Relaxed structures from a DFT study of Cl on O's site next to Fe on Ga's site in Ga2O3 (C2/m)

They can include metastable forms and reference structures, such as a clean host or a free molecule. Learned potentials proposed many of the starting structures, and made any amorphous part.

A periodic cell (ClFeGa67O101, charge +1, net moment 5 μB), relaxed in HSE06:
170
Lattice="-3.3664 -4.563 -11.2802 -1.3865 -12.168 5.6401 -10.8923 6.084 -5.6401" pbc="T T T"
Ga -13.556 1.525 -15.261
O -13.1 -4.566 -13.483
O -13.118 -1.516 -13.486
O -13.11 1.52 -13.485
Ga -10.204 -3.059 -12.929
Ga -10.208 -0.015 -12.936
O -9.213 -4.59 -12.64
O -9.219 -1.536 -12.641
Ga -13.454 -6.078 -12.321
Ga -13.446 -3.036 -12.337
Ga -13.448 0.001 -12.326
O -5.398 -4.569 -11.665
O -11.537 -6.083 -11.644
O -11.566 -3.039 -11.649
O -11.553 -0.005 -11.643
O -7.439 -6.088 -11.039
O -13.614 -7.6 -10.917
O -13.617 -4.571 -10.919
O -7.465 -3.064 -10.911
O -13.608 -1.519 -10.92
Ga -5.533 -6.087 -10.253
Ga -11.708 -10.659 -10.236
Ga -11.766 -7.628 -10.237
Ga -11.766 -4.541 -10.238
Ga -5.563 -3.043 -10.248
Ga -11.715 -1.516 -10.237
Ga -11.721 1.516 -10.236
Ga -8.998 -6.088 -10.121
O -9.848 -7.657 -9.942
O -3.636 -6.083 -9.93
O -9.849 -4.521 -9.945
O -9.798 -1.53 -9.897
O -9.812 1.509 -9.907
Ga -8.794 -9.143 -9.616
Ga -8.795 -3.04 -9.599
Ga -8.817 -0.005 -9.622
O -12.049 -12.173 -9.07
O -12.068 -9.143 -9.077
O -5.852 -7.611 -9.089
O -12.044 -6.083 -9.088
O -5.854 -4.559 -9.095
O -12.069 -3.032 -9.072
O -5.916 -1.529 -9.077
O -12.059 -0.001 -9.075
O -12.034 3.046 -9.085
Cl -8.036 -6.083 -8.062
O -8.343 0.025 -7.852
O -8.349 -12.208 -7.849
O -8.371 -9.174 -7.825
O -8.379 -3.021 -7.81
Ga -5.459 -13.693 -7.3
Ga -5.462 -10.653 -7.299
Ga -11.61 -9.149 -7.309
Ga -5.442 -7.615 -7.292
Ga -11.606 -6.079 -7.313
Ga -5.447 -4.548 -7.301
Ga -11.598 -3.029 -7.303
Ga -5.454 -1.515 -7.305
Ga -11.6 0.007 -7.301
Ga -11.578 3.045 -7.309
O -4.472 -12.172 -7.012
O -10.603 -10.658 -7.005
O -4.466 -9.138 -7.003
O -10.614 -7.609 -7.04
O -4.479 -6.078 -6.998
O -10.593 -4.562 -7.032
O -4.462 -3.031 -7.006
O -10.607 -1.512 -7.004
O -10.6 1.522 -7.017
O -10.588 4.563 -7.027
Ga -8.695 -13.718 -6.679
Ga -8.689 -10.723 -6.685
Ga -2.545 -3.039 -6.697
Ga -8.69 -1.465 -6.691
Ga -8.691 1.533 -6.673
Fe -8.763 -7.778 -6.525
Ga -8.759 -4.409 -6.505
O -6.802 -13.702 -6.004
O -6.807 -10.656 -5.998
O -12.935 -9.129 -6.007
O -6.787 -7.63 -5.971
O -12.928 -6.08 -6.01
O -6.806 -4.53 -5.989
O -6.8 -1.515 -6.01
O -6.794 1.522 -5.997
O -8.854 -12.187 -5.275
O -8.859 -6.047 -5.288
O -2.711 -4.561 -5.282
O -2.697 -1.518 -5.299
O -8.852 0.011 -5.282
O -8.844 3.04 -5.268
O -8.862 -9.195 -5.202
O -8.869 -2.992 -5.22
Ga -6.962 -12.177 -4.586
Ga -6.929 -9.143 -4.557
Ga -13.092 -7.604 -4.603
Ga -6.947 -6.082 -4.577
Ga -6.932 -3.029 -4.586
Ga -6.952 0.015 -4.61
Ga -6.96 3.039 -4.581
O -5.037 -15.209 -4.282
O -5.051 -12.17 -4.271
O -5.032 -9.127 -4.257
O -11.165 -7.606 -4.297
O -5.043 -6.087 -4.266
O -11.177 -4.555 -4.285
O -5.035 -3.04 -4.269
O -11.198 -1.505 -4.261
O -5.044 0 -4.275
O -11.176 1.517 -4.277
Ga -4.066 -13.689 -3.979
Ga -4.062 -10.655 -3.973
Ga -4.045 -7.604 -3.975
Ga -10.203 -6.077 -3.967
Ga -4.053 -4.568 -3.992
Ga -4.045 -1.517 -4.022
Ga -10.192 0.004 -3.979
Ga -10.195 3.039 -3.981
Ga -10.235 -9.144 -3.929
Ga -10.233 -3.022 -3.937
O -7.31 -1.51 -3.465
O -7.283 -10.658 -3.423
O -7.305 -7.602 -3.429
O -7.286 -4.552 -3.429
O -7.292 1.513 -3.426
O -3.558 -1.525 -2.264
O -3.586 -13.687 -2.214
O -3.589 -10.649 -2.206
O -9.732 -9.121 -2.182
O -3.597 -7.602 -2.199
O -9.733 -6.084 -2.205
O -3.594 -4.574 -2.217
O -9.731 -3.035 -2.187
O -3.595 1.517 -2.221
Ga -6.838 -7.599 -1.653
Ga -6.874 -1.519 -1.711
Ga -6.832 -10.646 -1.647
Ga -6.835 -4.552 -1.648
O -5.845 -12.169 -1.369
O -5.848 -9.121 -1.373
O -5.851 -6.075 -1.365
O -11.982 -4.56 -1.383
O -5.849 -3.016 -1.364
Ga -3.93 -12.169 -1.054
Ga -3.897 -3.045 -1.112
Ga -3.897 -0.01 -1.112
Ga -3.933 -9.126 -1.05
Ga -10.069 -7.599 -1.03
Ga -3.939 -6.085 -1.041
Ga -10.076 -4.569 -1.045
O -2.042 -9.126 -0.364
O -8.18 -7.602 -0.356
O -2.05 -6.077 -0.362
O -8.193 -4.568 -0.367
O -2.033 -3.039 -0.38
O -4.094 -10.648 0.357
O -4.099 -7.605 0.365
O -10.234 -6.085 0.361
O -4.096 -4.547 0.363
Ga -2.207 -10.643 1.04
Ga -2.197 -4.568 1.038
Ga -2.217 -7.6 1.051
O -6.434 -9.131 1.366
O -6.428 -6.09 1.38
Ga -5.443 -10.646 1.643
Ga -5.444 -7.615 1.657
O -2.524 -12.168 2.192
O -2.539 -9.127 2.202
O -2.56 -6.079 2.208
Ga -2.068 -12.169 3.967

A periodic cell (ClFeGa67O101, net moment 4 μB), relaxed in HSE06:
170
Lattice="-3.3664 -4.563 -11.2802 -1.3865 -12.168 5.6401 -10.8923 6.084 -5.6401" pbc="T T T"
Ga -13.548 1.524 -15.259
O -13.099 -4.567 -13.487
O -13.115 -1.52 -13.486
O -13.105 1.518 -13.482
Ga -10.209 -3.059 -12.931
Ga -10.212 -0.015 -12.938
O -9.212 -4.585 -12.645
O -9.228 -1.539 -12.64
Ga -13.451 -6.081 -12.324
Ga -13.454 -3.038 -12.338
Ga -13.452 -0.001 -12.325
O -11.538 -6.083 -11.652
O -5.393 -4.567 -11.663
O -11.571 -3.041 -11.652
O -11.559 -0.012 -11.643
O -7.436 -6.086 -11.033
O -13.607 -7.602 -10.921
O -13.623 -4.568 -10.923
O -7.465 -3.07 -10.903
O -13.616 -1.522 -10.919
Ga -11.709 -10.663 -10.238
Ga -11.756 -7.632 -10.232
Ga -5.528 -6.085 -10.247
Ga -11.767 -4.542 -10.245
Ga -5.552 -3.037 -10.248
Ga -11.72 -1.516 -10.239
Ga -11.719 1.518 -10.236
Ga -8.982 -6.095 -10.079
O -9.85 -4.526 -9.955
O -9.839 -7.665 -9.943
O -3.628 -6.083 -9.931
O -9.804 -1.533 -9.896
O -9.819 1.505 -9.899
Ga -8.784 -9.162 -9.598
Ga -8.8 -3.045 -9.594
Ga -8.817 -0.006 -9.628
O -12.059 -12.18 -9.072
O -12.084 -9.152 -9.087
O -5.842 -7.606 -9.086
O -12.057 -6.076 -9.101
O -5.827 -4.551 -9.097
O -12.072 -3.032 -9.076
O -5.903 -1.528 -9.075
O -12.066 -0.001 -9.077
O -12.039 3.048 -9.083
Cl -8.017 -6.039 -8.057
O -8.292 -9.268 -7.868
O -8.347 0.023 -7.854
O -8.357 -12.216 -7.837
O -8.387 -3.015 -7.805
Ga -5.457 -13.693 -7.298
Ga -5.466 -10.656 -7.3
Ga -11.612 -9.144 -7.314
Ga -5.456 -7.614 -7.277
Ga -11.615 -6.081 -7.32
Ga -5.439 -4.543 -7.298
Ga -11.602 -3.028 -7.306
Ga -5.446 -1.512 -7.303
Ga -11.603 0.007 -7.305
Ga -11.576 3.045 -7.311
O -10.669 -7.607 -7.063
O -4.464 -12.175 -7.018
O -10.619 -10.662 -7.011
O -4.467 -9.139 -7.013
O -4.474 -6.078 -7.005
O -10.604 -4.559 -7.034
O -4.45 -3.026 -7.007
O -10.612 -1.51 -7.007
O -10.603 1.52 -7.016
O -10.589 4.562 -7.023
Ga -8.699 -13.709 -6.668
Ga -8.687 -10.687 -6.679
Ga -2.538 -3.04 -6.691
Ga -8.692 -1.465 -6.688
Ga -8.691 1.534 -6.682
Fe -8.76 -7.729 -6.572
Ga -8.763 -4.411 -6.489
O -6.794 -13.714 -6
O -6.777 -10.693 -5.984
O -12.941 -9.137 -6.001
O -12.934 -6.068 -6.004
O -6.785 -4.501 -5.987
O -6.793 -1.504 -6.01
O -6.79 1.521 -5.998
O -6.747 -7.617 -5.934
O -8.852 -12.213 -5.27
O -2.713 -4.564 -5.28
O -2.689 -1.514 -5.294
O -8.851 0.013 -5.283
O -8.844 3.035 -5.272
O -8.836 -9.294 -5.195
O -8.843 -5.942 -5.236
O -8.865 -2.968 -5.221
Ga -6.955 -12.171 -4.589
Ga -6.96 -9.138 -4.576
Ga -13.075 -7.607 -4.605
Ga -6.961 -6.087 -4.582
Ga -6.921 -3.029 -4.587
Ga -6.948 0.015 -4.612
Ga -6.961 3.037 -4.586
O -5.022 -15.208 -4.281
O -5.037 -12.179 -4.264
O -11.152 -7.611 -4.291
O -5.046 -6.08 -4.256
O -11.187 -4.551 -4.275
O -5.022 -3.029 -4.267
O -11.194 -1.51 -4.267
O -5.038 0.005 -4.27
O -11.174 1.517 -4.282
O -5.044 -9.129 -4.246
Ga -4.049 -13.69 -3.975
Ga -4.07 -10.651 -3.973
Ga -10.198 -9.154 -3.961
Ga -4.061 -7.604 -3.976
Ga -10.195 -6.074 -3.971
Ga -4.055 -4.565 -3.989
Ga -4.033 -1.509 -4.014
Ga -10.193 0.002 -3.982
Ga -10.192 3.037 -3.982
Ga -10.229 -3.026 -3.942
O -7.299 -1.507 -3.464
O -7.26 -10.667 -3.412
O -7.324 -7.602 -3.418
O -7.259 -4.539 -3.422
O -7.294 1.511 -3.429
O -3.554 -1.52 -2.255
O -3.574 -13.687 -2.208
O -3.591 -10.645 -2.202
O -9.742 -9.125 -2.19
O -3.599 -7.6 -2.199
O -9.74 -6.083 -2.201
O -3.589 -4.569 -2.216
O -9.728 -3.038 -2.191
O -3.596 1.519 -2.211
Ga -6.838 -7.598 -1.653
Ga -6.866 -1.518 -1.707
Ga -6.822 -10.646 -1.644
Ga -6.825 -4.549 -1.644
O -5.836 -12.169 -1.356
O -5.846 -9.117 -1.359
O -5.847 -6.076 -1.366
O -11.98 -4.561 -1.381
O -5.841 -3.012 -1.36
Ga -3.894 -3.044 -1.102
Ga -3.898 -0.006 -1.099
Ga -3.925 -12.167 -1.048
Ga -3.935 -9.12 -1.045
Ga -10.069 -7.603 -1.042
Ga -3.938 -6.081 -1.038
Ga -10.071 -4.57 -1.046
O -2.045 -9.12 -0.365
O -8.184 -7.609 -0.36
O -2.05 -6.078 -0.366
O -8.19 -4.567 -0.372
O -2.028 -3.037 -0.378
O -4.095 -10.641 0.365
O -4.1 -7.603 0.372
O -10.233 -6.089 0.358
O -4.093 -4.548 0.357
Ga -2.208 -10.644 1.043
Ga -2.214 -7.603 1.049
Ga -2.201 -4.567 1.045
O -6.437 -9.129 1.372
O -6.438 -6.099 1.354
Ga -5.442 -10.64 1.653
Ga -5.446 -7.61 1.672
O -2.523 -12.172 2.195
O -2.541 -9.128 2.205
O -2.532 -6.088 2.2
Ga -2.065 -12.169 3.969

A periodic cell (ClFeGa67O101, charge +1, net moment 5 μB), relaxed in DD-r2SCAN (26.5% exact exchange):
170
Lattice="-3.3153 -4.5262 -11.2031 -1.3831 -12.0698 5.6015 -10.7797 6.0349 -5.6015" pbc="T T T"
Ga -13.396 1.512 -15.154
O -12.943 -4.531 -13.388
O -12.964 -1.505 -13.391
O -12.955 1.507 -13.39
Ga -10.089 -3.035 -12.837
Ga -10.094 -0.016 -12.845
O -9.103 -4.556 -12.551
O -9.108 -1.525 -12.554
Ga -13.295 -3.012 -12.25
Ga -13.304 -6.03 -12.233
Ga -13.298 0.001 -12.239
O -11.402 -6.035 -11.556
O -5.324 -4.532 -11.579
O -11.435 -3.014 -11.563
O -11.422 -0.006 -11.557
O -7.35 -6.039 -10.959
O -13.469 -7.538 -10.844
O -13.473 -4.535 -10.846
O -7.378 -3.042 -10.838
O -13.463 -1.508 -10.846
Ga -11.581 -10.574 -10.164
Ga -11.64 -7.569 -10.163
Ga -5.467 -6.038 -10.179
Ga -11.641 -4.503 -10.165
Ga -5.492 -3.02 -10.176
Ga -11.588 -1.504 -10.165
Ga -11.595 1.503 -10.163
Ga -8.905 -6.039 -10.062
O -9.741 -7.599 -9.87
O -3.586 -6.034 -9.858
O -9.743 -4.481 -9.874
O -9.691 -1.518 -9.824
O -9.705 1.495 -9.834
Ga -8.712 -0.006 -9.552
Ga -8.689 -9.07 -9.545
Ga -8.69 -3.016 -9.531
O -11.928 -12.075 -9.004
O -11.95 -9.072 -9.013
O -5.785 -7.552 -9.022
O -11.923 -6.034 -9.024
O -5.785 -4.521 -9.029
O -11.95 -3.007 -9.007
O -5.852 -1.518 -9.012
O -11.939 -0.002 -9.01
O -11.913 3.02 -9.019
Cl -7.949 -6.03 -8.012
O -8.249 -12.109 -7.792
O -8.268 -9.103 -7.77
O -8.278 -2.996 -7.755
O -8.242 0.024 -7.796
Ga -11.495 -9.077 -7.257
Ga -11.492 -6.03 -7.261
Ga -11.483 -3.004 -7.251
Ga -5.395 -1.503 -7.253
Ga -11.461 3.02 -7.257
Ga -5.4 -13.583 -7.248
Ga -5.403 -10.569 -7.247
Ga -5.379 -7.556 -7.239
Ga -5.385 -4.51 -7.247
Ga -11.483 0.006 -7.249
O -4.415 -12.075 -6.964
O -10.49 -10.573 -6.956
O -4.409 -9.067 -6.954
O -10.508 -7.549 -6.993
O -10.482 -4.525 -6.983
O -4.405 -3.006 -6.956
O -10.493 -1.5 -6.956
O -10.486 1.509 -6.969
O -10.472 4.525 -6.979
O -4.423 -6.03 -6.949
Ga -8.6 -13.607 -6.63
Ga -8.594 -10.635 -6.635
Ga -2.507 -3.015 -6.646
Ga -8.596 -1.454 -6.641
Ga -8.595 1.52 -6.624
Fe -8.667 -7.708 -6.478
Ga -8.664 -4.373 -6.462
O -6.725 -13.593 -5.956
O -12.801 -9.057 -5.959
O -12.794 -6.031 -5.961
O -6.723 -1.504 -5.963
O -6.729 -10.572 -5.949
O -6.708 -7.569 -5.924
O -6.73 -4.495 -5.943
O -6.716 1.509 -5.949
O -8.768 -5.999 -5.253
O -2.665 -1.506 -5.262
O -8.764 -12.091 -5.239
O -8.771 -9.127 -5.167
O -2.679 -4.525 -5.246
O -8.778 -2.967 -5.186
O -8.761 0.011 -5.247
O -8.753 3.015 -5.233
Ga -6.89 -12.08 -4.553
Ga -12.962 -7.544 -4.569
Ga -6.862 -3.004 -4.554
Ga -6.88 0.015 -4.576
Ga -6.859 -9.072 -4.523
Ga -6.874 -6.033 -4.542
Ga -6.889 3.013 -4.547
O -11.053 -7.546 -4.262
O -4.982 -15.086 -4.248
O -4.997 -12.073 -4.236
O -4.98 -9.054 -4.221
O -4.99 -6.038 -4.231
O -11.065 -4.518 -4.25
O -4.983 -3.016 -4.233
O -11.087 -1.494 -4.226
O -4.991 -0.001 -4.239
O -11.064 1.503 -4.243
Ga -4.003 -4.531 -3.961
Ga -3.995 -1.505 -3.99
Ga -10.087 3.014 -3.952
Ga -4.015 -13.578 -3.948
Ga -4.013 -10.569 -3.943
Ga -10.126 -9.073 -3.899
Ga -3.995 -7.543 -3.944
Ga -10.096 -6.029 -3.936
Ga -10.124 -2.997 -3.907
Ga -10.082 0.002 -3.948
O -7.216 -10.574 -3.395
O -7.238 -7.542 -3.404
O -7.219 -4.515 -3.403
O -7.245 -1.498 -3.441
O -7.225 1.5 -3.398
O -3.539 -13.577 -2.195
O -3.543 -10.564 -2.188
O -9.627 -9.048 -2.165
O -3.551 -7.541 -2.182
O -9.628 -6.036 -2.187
O -3.549 -4.538 -2.199
O -9.625 -3.011 -2.169
O -3.513 -1.514 -2.244
O -3.55 1.504 -2.203
Ga -6.814 -1.508 -1.701
Ga -6.769 -10.561 -1.633
Ga -6.775 -7.538 -1.64
Ga -6.772 -4.514 -1.634
O -5.785 -12.071 -1.359
O -5.788 -9.048 -1.363
O -5.791 -6.026 -1.356
O -11.864 -4.524 -1.374
O -5.79 -2.99 -1.352
Ga -3.857 -3.022 -1.099
Ga -3.856 -0.009 -1.1
Ga -3.89 -12.071 -1.042
Ga -3.893 -9.052 -1.039
Ga -9.97 -7.539 -1.02
Ga -3.898 -6.037 -1.03
Ga -9.977 -4.533 -1.035
O -2.02 -9.052 -0.355
O -2.028 -6.029 -0.353
O -8.113 -4.532 -0.359
O -2.01 -3.016 -0.371
O -8.099 -7.542 -0.348
O -4.059 -10.562 0.354
O -4.064 -7.544 0.361
O -10.14 -6.037 0.357
O -4.061 -4.509 0.36
Ga -2.189 -10.557 1.036
Ga -2.199 -7.539 1.046
Ga -2.179 -4.532 1.033
O -6.378 -9.057 1.362
O -6.372 -6.042 1.375
Ga -5.39 -10.561 1.636
Ga -5.391 -7.554 1.65
O -2.511 -12.07 2.181
O -2.527 -9.055 2.19
O -2.547 -6.031 2.196
Ga -2.059 -12.072 3.943

A periodic cell (ClFeGa67O101, net moment 4 μB), relaxed in DD-r2SCAN (26.5% exact exchange):
170
Lattice="-3.3153 -4.5262 -11.2031 -1.3831 -12.0698 5.6015 -10.7797 6.0349 -5.6015" pbc="T T T"
Ga -13.39 1.51 -15.153
O -12.944 -4.532 -13.393
O -12.963 -1.508 -13.393
O -12.953 1.505 -13.388
Ga -10.096 -3.035 -12.84
Ga -10.099 -0.016 -12.848
O -9.103 -4.55 -12.557
O -9.117 -1.528 -12.553
Ga -13.306 -3.015 -12.251
Ga -13.303 -6.033 -12.236
Ga -13.304 -0.002 -12.239
O -11.406 -6.034 -11.565
O -5.321 -4.53 -11.578
O -11.441 -3.016 -11.567
O -11.429 -0.013 -11.558
O -7.349 -6.037 -10.954
O -13.48 -4.531 -10.85
O -13.463 -7.54 -10.849
O -7.379 -3.047 -10.83
O -13.473 -1.51 -10.847
Ga -11.584 -10.578 -10.168
Ga -11.631 -7.572 -10.159
Ga -5.464 -6.036 -10.175
Ga -11.643 -4.504 -10.172
Ga -5.483 -3.014 -10.177
Ga -11.595 -1.504 -10.168
Ga -11.595 1.505 -10.165
Ga -8.887 -6.046 -10.017
O -9.734 -7.607 -9.871
O -3.58 -6.034 -9.861
O -9.745 -4.486 -9.885
O -9.698 -1.521 -9.824
O -9.714 1.492 -9.826
Ga -8.714 -0.006 -9.559
Ga -8.681 -9.087 -9.529
Ga -8.697 -3.02 -9.526
O -11.939 -12.082 -9.008
O -11.967 -9.08 -9.023
O -5.776 -7.547 -9.022
O -11.938 -6.027 -9.037
O -5.759 -4.513 -9.032
O -11.954 -3.007 -9.011
O -5.841 -1.518 -9.01
O -11.947 -0.002 -9.013
O -11.92 3.022 -9.019
Cl -7.93 -5.988 -8.006
O -8.256 -12.118 -7.781
O -8.187 -9.198 -7.814
O -8.287 -2.99 -7.751
O -8.248 0.022 -7.798
Ga -11.499 -9.074 -7.263
Ga -11.502 -6.03 -7.269
Ga -11.487 -3.003 -7.255
Ga -5.388 -1.5 -7.252
Ga -11.487 0.007 -7.254
Ga -11.46 3.02 -7.26
Ga -5.4 -13.583 -7.247
Ga -5.411 -10.571 -7.25
Ga -5.398 -7.556 -7.227
Ga -5.379 -4.507 -7.246
O -4.41 -12.077 -6.972
O -10.505 -10.577 -6.964
O -4.413 -9.068 -6.965
O -10.564 -7.546 -7.016
O -4.42 -6.031 -6.957
O -10.493 -4.521 -6.987
O -4.394 -3.001 -6.958
O -10.499 -1.498 -6.96
O -10.49 1.507 -6.969
O -10.476 4.525 -6.977
Ga -8.604 -13.599 -6.62
Ga -8.592 -10.602 -6.629
Ga -2.503 -3.016 -6.642
Ga -8.598 -1.454 -6.639
Ga -8.596 1.521 -6.634
Fe -8.668 -7.666 -6.521
Ga -8.668 -4.376 -6.447
O -6.718 -13.604 -5.953
O -12.808 -9.065 -5.954
O -12.801 -6.018 -5.956
O -6.717 -1.493 -5.964
O -6.714 1.509 -5.951
O -6.701 -10.609 -5.936
O -6.67 -7.557 -5.887
O -6.709 -4.464 -5.942
O -2.659 -1.502 -5.258
O -8.763 -12.117 -5.235
O -8.748 -9.226 -5.157
O -8.754 -5.892 -5.201
O -2.683 -4.528 -5.245
O -8.776 -2.943 -5.188
O -8.761 0.014 -5.249
O -8.755 3.01 -5.237
Ga -6.884 -12.075 -4.555
Ga -12.947 -7.546 -4.572
Ga -6.852 -3.004 -4.555
Ga -6.877 0.015 -4.579
Ga -6.89 3.013 -4.553
Ga -6.89 -9.066 -4.542
Ga -6.89 -6.038 -4.549
O -11.043 -7.551 -4.258
O -4.969 -15.085 -4.248
O -4.986 -12.082 -4.229
O -4.992 -9.056 -4.211
O -4.995 -6.031 -4.221
O -11.077 -4.515 -4.241
O -4.971 -3.004 -4.232
O -11.083 -1.498 -4.234
O -4.987 0.005 -4.235
O -11.063 1.503 -4.25
Ga -4.007 -4.528 -3.959
Ga -3.984 -1.496 -3.983
Ga -10.085 0.001 -3.952
Ga -10.086 3.012 -3.953
Ga -4 -13.58 -3.945
Ga -4.022 -10.566 -3.943
Ga -10.094 -9.082 -3.93
Ga -4.013 -7.543 -3.947
Ga -10.089 -6.026 -3.942
Ga -10.12 -3.002 -3.912
O -7.194 -10.583 -3.385
O -7.259 -7.541 -3.393
O -7.193 -4.501 -3.396
O -7.235 -1.494 -3.439
O -7.228 1.499 -3.402
O -3.529 -13.576 -2.19
O -3.546 -10.56 -2.186
O -9.639 -9.052 -2.173
O -3.555 -7.539 -2.183
O -9.637 -6.035 -2.185
O -3.546 -4.533 -2.199
O -9.624 -3.013 -2.174
O -3.512 -1.508 -2.236
O -3.552 1.506 -2.195
Ga -6.807 -1.507 -1.696
Ga -6.76 -10.56 -1.63
Ga -6.777 -7.537 -1.641
Ga -6.764 -4.512 -1.631
O -5.788 -9.043 -1.35
O -5.789 -6.028 -1.357
O -11.863 -4.524 -1.374
O -5.778 -12.072 -1.347
O -5.783 -2.986 -1.349
Ga -3.855 -3.02 -1.091
Ga -3.859 -0.005 -1.088
Ga -3.886 -12.068 -1.037
Ga -3.896 -9.047 -1.036
Ga -9.971 -7.542 -1.032
Ga -3.899 -6.033 -1.029
Ga -9.974 -4.533 -1.037
O -2.024 -9.046 -0.356
O -8.105 -7.548 -0.352
O -2.028 -6.03 -0.359
O -8.111 -4.531 -0.364
O -2.007 -3.014 -0.37
O -4.062 -10.555 0.361
O -4.066 -7.541 0.368
O -10.141 -6.041 0.353
O -4.059 -4.51 0.353
Ga -2.192 -10.558 1.038
Ga -2.197 -7.542 1.042
Ga -2.183 -4.531 1.038
O -6.382 -9.054 1.367
O -6.383 -6.049 1.351
Ga -5.39 -10.553 1.645
Ga -5.393 -7.548 1.664
O -2.512 -12.074 2.182
O -2.53 -9.055 2.192
O -2.519 -6.04 2.185
Ga -2.058 -12.072 3.943

A periodic cell (ClFeGa67O101, charge +1, net moment 5 μB), relaxed in r2SCAN:
170
Lattice="-3.3555 -4.5596 -11.2827 -1.3864 -12.1589 5.6413 -10.8701 6.0794 -5.6413" pbc="T T T"
Ga -13.519 1.523 -15.259
O -13.052 -4.564 -13.483
O -13.071 -1.516 -13.486
O -13.063 1.519 -13.484
Ga -10.184 -3.057 -12.932
Ga -10.188 -0.015 -12.939
O -9.189 -4.587 -12.642
O -9.195 -1.536 -12.646
Ga -13.423 -6.075 -12.322
Ga -13.414 -3.034 -12.338
Ga -13.417 0.001 -12.327
O -5.379 -4.566 -11.658
O -11.507 -6.08 -11.636
O -11.537 -3.036 -11.643
O -11.524 -0.005 -11.637
O -7.421 -6.084 -11.038
O -13.588 -7.594 -10.924
O -13.591 -4.568 -10.925
O -7.449 -3.065 -10.917
O -13.581 -1.518 -10.926
Ga -5.52 -6.083 -10.25
Ga -11.684 -10.652 -10.237
Ga -11.743 -7.623 -10.237
Ga -11.743 -4.537 -10.237
Ga -5.547 -3.041 -10.247
Ga -11.69 -1.515 -10.237
Ga -11.698 1.514 -10.234
Ga -8.982 -6.084 -10.121
O -9.83 -7.655 -9.932
O -3.625 -6.079 -9.925
O -9.832 -4.515 -9.937
O -9.778 -1.53 -9.892
O -9.792 1.506 -9.903
Ga -8.768 -9.138 -9.616
Ga -8.769 -3.038 -9.596
Ga -8.792 -0.006 -9.617
O -12.04 -12.164 -9.069
O -12.062 -9.138 -9.078
O -5.848 -7.608 -9.087
O -12.037 -6.079 -9.088
O -5.849 -4.555 -9.094
O -12.062 -3.029 -9.071
O -5.919 -1.529 -9.076
O -12.051 -0.002 -9.075
O -12.025 3.042 -9.083
Cl -8.02 -6.082 -8.062
O -8.313 -12.198 -7.846
O -8.335 -9.169 -7.827
O -8.343 -3.021 -7.809
O -8.306 0.023 -7.85
Ga -5.451 -13.683 -7.302
Ga -5.454 -10.646 -7.302
Ga -11.595 -9.144 -7.312
Ga -5.432 -7.611 -7.29
Ga -11.592 -6.073 -7.315
Ga -5.436 -4.543 -7.301
Ga -11.581 -3.026 -7.305
Ga -5.446 -1.513 -7.306
Ga -11.58 0.006 -7.303
Ga -11.558 3.042 -7.31
O -4.458 -12.163 -7.016
O -10.579 -10.65 -7.009
O -4.452 -9.134 -7.006
O -10.597 -7.604 -7.043
O -4.465 -6.074 -7.002
O -10.573 -4.559 -7.036
O -4.448 -3.028 -7.008
O -10.583 -1.511 -7.008
O -10.575 1.52 -7.021
O -10.562 4.559 -7.032
Ga -8.675 -13.708 -6.677
Ga -8.67 -10.715 -6.682
Ga -2.536 -3.037 -6.695
Ga -8.671 -1.467 -6.689
Ga -8.67 1.53 -6.672
Fe -8.75 -7.774 -6.53
Ga -8.74 -4.411 -6.509
O -6.784 -13.692 -5.996
O -6.789 -10.648 -5.992
O -12.907 -9.123 -5.999
O -6.766 -7.624 -5.962
O -12.901 -6.075 -6
O -6.788 -4.528 -5.983
O -6.782 -1.514 -6.001
O -6.775 1.521 -5.99
O -8.839 -12.18 -5.278
O -8.843 -6.039 -5.29
O -2.707 -4.558 -5.286
O -2.693 -1.517 -5.302
O -8.835 0.01 -5.286
O -8.828 3.037 -5.273
O -8.846 -9.196 -5.207
O -8.853 -2.987 -5.226
Ga -6.948 -12.168 -4.583
Ga -6.917 -9.135 -4.557
Ga -13.068 -7.599 -4.599
Ga -6.936 -6.079 -4.577
Ga -6.921 -3.027 -4.584
Ga -6.939 0.014 -4.607
Ga -6.947 3.036 -4.579
O -5.026 -15.197 -4.276
O -5.041 -12.162 -4.265
O -11.145 -7.601 -4.292
O -5.035 -6.083 -4.258
O -11.157 -4.552 -4.278
O -5.027 -3.038 -4.26
O -11.178 -1.505 -4.254
O -5.035 0 -4.266
O -11.154 1.514 -4.272
O -5.023 -9.121 -4.25
Ga -4.051 -13.678 -3.974
Ga -4.049 -10.647 -3.968
Ga -4.031 -7.598 -3.97
Ga -10.177 -6.073 -3.962
Ga -4.04 -4.565 -3.987
Ga -4.032 -1.516 -4.016
Ga -10.165 0.002 -3.974
Ga -10.169 3.036 -3.977
Ga -10.21 -9.138 -3.924
Ga -10.207 -3.021 -3.934
O -7.313 -1.509 -3.463
O -7.284 -10.65 -3.422
O -7.309 -7.598 -3.428
O -7.287 -4.549 -3.428
O -7.294 1.511 -3.424
O -3.534 -1.525 -2.26
O -3.56 -13.677 -2.21
O -3.563 -10.642 -2.203
O -9.694 -9.115 -2.181
O -3.572 -7.597 -2.197
O -9.697 -6.08 -2.202
O -3.569 -4.571 -2.215
O -9.693 -3.034 -2.185
O -3.57 1.516 -2.218
Ga -6.829 -7.593 -1.654
Ga -6.865 -1.519 -1.71
Ga -6.824 -10.638 -1.648
Ga -6.827 -4.548 -1.65
O -5.832 -12.16 -1.371
O -5.835 -9.114 -1.375
O -5.838 -6.071 -1.367
O -11.958 -4.557 -1.386
O -5.835 -3.014 -1.363
Ga -3.923 -12.16 -1.051
Ga -3.888 -3.044 -1.109
Ga -3.887 -0.009 -1.108
Ga -3.925 -9.119 -1.047
Ga -10.049 -7.595 -1.029
Ga -3.93 -6.081 -1.04
Ga -10.056 -4.566 -1.044
O -2.036 -9.118 -0.355
O -2.043 -6.074 -0.354
O -8.175 -4.565 -0.359
O -2.025 -3.038 -0.371
O -8.161 -7.598 -0.348
O -4.09 -10.64 0.354
O -4.095 -7.599 0.362
O -10.218 -6.081 0.357
O -4.091 -4.542 0.359
Ga -2.205 -10.635 1.045
Ga -2.192 -4.565 1.041
Ga -2.214 -7.594 1.054
O -6.425 -9.124 1.375
O -6.42 -6.086 1.387
Ga -5.429 -10.639 1.65
Ga -5.43 -7.61 1.664
O -2.538 -12.159 2.197
O -2.554 -9.121 2.206
O -2.574 -6.075 2.21
Ga -2.07 -12.161 3.969
